## Ga4Al2Bi (space group C2/m)
r2SCAN meta-GGA results
width of hyperbolic range: 0.00 eV
mean interband ε2 from 800 to 2500 nm: 104

## Sc3Mn2RuGe3 (space group Amm2)
r2SCAN meta-GGA results
log moment slope with log volume: 0.75
hydrostatic bulk modulus: 107 GPa

## CaNi2P4 (space group I4/mmm)
r2SCAN meta-GGA results
mean Bader basin volume (Ca): 14.1 Å³
mean Bader basin volume (Ni): 13.2 Å³
mean Bader basin volume (P): 18.5 Å³

## Ni11Ge2Te4 (space group P4mm)
r2SCAN+rVV10 results
resistivity times mean free path along worst axis: 139 ×10⁻¹⁶ Ω m²
spin polarisation of current: 14 %